Task: estimate the r2SCAN+U result for trivanadium heptoxide (Pbca).
Answer: net magnetic moment μ 0.00 μB/atom